{"compound": "Fe3Pd4Cu", "space_group": "#123", "method": "r2SCAN meta-GGA", "R(450 nm) [%]": 59, "R(550 nm) [%]": 61, "R(633 nm) [%]": 62, "R(650 nm) [%]": 62}
{"compound": "CsMgAcF6", "space_group": "Imma", "method": "r2SCAN meta-GGA", "cesium electric field gradient (Vzz) [×10²¹ V/m²]": 7.64, "ηQ(Cs)": 0.12, "magnitude of CQ(Cs) [MHz]": 0.634, "highest Cs NQR frequency [MHz]": 0.136, "magnesium electric field gradient (Vzz) [×10²¹ V/m²]": 1.49, "ηQ(Mg)": 0.03}
{"compound": "HfTi12Sn3", "space_group": "Pmmm", "method": "r2SCAN meta-GGA", "largest on-site spin moment (sphere-integrated) [Bohr magnetons]": 0.80}
{"compound": "Ba4BiAsO", "space_group": "#107", "method": "r2SCAN+rVV10", "magnitude of CQ(As) [MHz]": 24.4, "highest As NQR frequency [MHz]": 12.2, "oxygen electric field gradient (Vzz) [×10²¹ V/m²]": 2.15, "ηQ(O)": 0.00, "magnitude of CQ(O) [MHz]": 1.33, "highest O NQR frequency [MHz]": 0.399}
{"compound": "Hf3Si", "space_group": "Pm-3m", "method": "r2SCAN meta-GGA", "hafnium 5d occupation number per atom": 3.1, "occupied Hf 5d band centre relative to EF [eV]": -2.04, "silicon 3p occupation number per atom": 3.1, "occupied Si 3p band centre relative to EF [eV]": -3.40}
{"compound": "K14Ba2O9", "space_group": "#147", "method": "r2SCAN meta-GGA", "electron effective mass in the ab plane [m_0]": 0.47, "electron effective mass along [001] [m_0]": 0.48}
{"compound": "BaAu2GaAl", "space_group": "#119", "method": "r2SCAN meta-GGA", "ρλ figure of merit along the worst transport axis [×10⁻¹⁶ Ω m²]": 24.5}
{"compound": "Fe2GaO4", "space_group": "#15", "method": "r2SCAN+U", "theoretical smallest direct band-gap energy Eg,dir [eV]": 0.76}